DFT results

Q: What does PBEsol+D3(BJ) give for Cs2KCuF6 double perovskite ((111) in-plane biaxial strain of -0.8%)?
A: The net moment is 0.20 μB/atom.

Q: What does DFT (PBEsol) give for tetragonal TaFePtPd (No. 119) ((001) in-plane biaxial strain of -1%)?
A: The net moment is 0.47 μB/atom.